ordered Mg2.5Zn0.5Al in Cmcm, orthorhombic; r²SCAN; plasma frequency 6.02 eV; rms Fermi velocity 8.20 ×10⁵ m/s; resistivity times mean free path 12.3 ×10⁻¹⁶ Ω m²; lowest plasma frequency 5.20 eV; highest plasma frequency 6.41 eV; resistivity times mean free path along best axis 11.0 ×10⁻¹⁶ Ω m²
ScAu2Si in Cmcm, orthorhombic; r²SCAN; plasma frequency 3.86 eV; rms Fermi velocity 5.40 ×10⁵ m/s; resistivity times mean free path 18.7 ×10⁻¹⁶ Ω m²; lowest plasma frequency 3.22 eV; highest plasma frequency 4.89 eV; resistivity times mean free path along best axis 12.5 ×10⁻¹⁶ Ω m²
MgAu4Zn2Sn in R-3m; r²SCAN; plasma frequency 7.66 eV; rms Fermi velocity 11.6 ×10⁵ m/s; resistivity times mean free path 9.98 ×10⁻¹⁶ Ω m²; lowest plasma frequency 7.53 eV; highest plasma frequency 7.90 eV; resistivity times mean free path along best axis 9.27 ×10⁻¹⁶ Ω m²
Ba4AgInO in Cmcm, orthorhombic; r²SCAN; plasma frequency 2.13 eV; rms Fermi velocity 2.86 ×10⁵ m/s; resistivity times mean free path 35.2 ×10⁻¹⁶ Ω m²; lowest plasma frequency 1.54 eV; highest plasma frequency 2.68 eV; resistivity times mean free path along best axis 23.5 ×10⁻¹⁶ Ω m²